DFT results

NaCaBN2 (space group #119) by HSE (remark: doubtful) => hole mass (harmonic mean over directions) 3.119 m_e
YScIn2N4 (space group #166) by GGA-PBEsol => hole mass (harmonic mean over directions) 0.609 m_e, shear modulus (Hill average) 95.73 GPa, Young's modulus (Hill average) 244.6 GPa, elastic constant C11 351.3 GPa, elastic constant C12 114.1 GPa
CdSn2O5 (space group #63) by LDA (remark: doubtful) => hole mass (harmonic mean over directions) 1.234 m_e
In2IClBr4 (space group #1) by MS0 (remark: doubtful) => hole mass (harmonic mean over directions) 1.535 m_e
Ba2SnS4 (space group #40) by r2SCAN+D3(BJ) => hole mass (harmonic mean over directions) 0.829 m_e
Li2CdSiTe4 (space group #121) by HSE (remark: doubtful) => hole mass (harmonic mean over directions) 0.430 m_e
Sr2CaSnTe3Se (space group #6) by r²SCAN => hole mass (harmonic mean over directions) 0.721 m_e, highest zone-centre vibration of the computed cell 181.5 cm⁻¹, energy of mixing from Sr2CaSnTe4 and Sr2CaSnSe4 in the P2/m structure 12.05 meV/atom
CdHgSTe (space group #8) by r²SCAN (remark: doubtful: the gap is so narrow that the bands may be inverted) => hole mass (harmonic mean over directions) 0.084 m_e
Cd2SnSiP4 (space group #121) by SG4 (remark: doubtful: the gap is so narrow that the bands may be inverted) => hole mass (harmonic mean over directions) 0.139 m_e
AgHBrI (space group Pm) by MS0 (remark: doubtful: the gap is so narrow that the bands may be inverted) => hole mass (harmonic mean over directions) 0.358 m_e
CaHfSiO5 (space group #15) by r2SCAN+D3(BJ)-ATM (remark: doubtful) => hole mass (harmonic mean over directions) 1.298 m_e
BaH2CdO2Cl2 (space group #156) by mBEEF => hole mass (harmonic mean over directions) 3.275 m_e
MgAl2GeN4 (space group I-42m) by GGA-PBEsol (remark: doubtful) => hole mass (harmonic mean over directions) 0.705 m_e
Au2HPS4 (space group #1) by GGA-PBEsol (remark: doubtful) => hole mass (harmonic mean over directions) 0.949 m_e
MgGa2GeN4 (space group #121) by LDA => hole mass (harmonic mean over directions) 0.498 m_e
BaSiTeO6 (space group P-6c2) by r²SCAN => hole mass (harmonic mean over directions) 1.858 m_e
Mg2TaN3 (space group #15) by GGA-PBEsol => hole mass (harmonic mean over directions) 0.594 m_e, shear modulus (Hill average) 73.09 GPa, Young's modulus (Hill average) 189.2 GPa, Poisson's ratio (Hill average) 0.295, longitudinal speed of sound in a polycrystal 6.384 km/s
SrCuO6I (space group P312) by PBEsol+SOC (remark: doubtful) => hole mass (harmonic mean over directions) 3.869 m_e
PbCd4SeTe4 (space group R3m) by PBEsol+D3(BJ) => hole mass (harmonic mean over directions) 0.291 m_e
GaAl2B2P5 (space group #160) by r²SCAN => hole mass (harmonic mean over directions) 0.354 m_e
K2HfH6 (space group #189) by rSCAN => hole mass (harmonic mean over directions) 2.476 m_e
Au3TaSe4 (space group #215) by LDA => hole mass (harmonic mean over directions) 0.383 m_e, shear modulus (Hill average) 18.23 GPa, Young's modulus (Hill average) 47.19 GPa, elastic constant C11 73.83 GPa, elastic constant C12 20.36 GPa
AgAlSe2O8 (space group #12) by GGA-PBEsol (remark: doubtful) => hole mass (harmonic mean over directions) 4.868 m_e
CsLaTi2O6 (space group C2/m) by SCAN (remark: doubtful) => hole mass (harmonic mean over directions) 1.571 m_e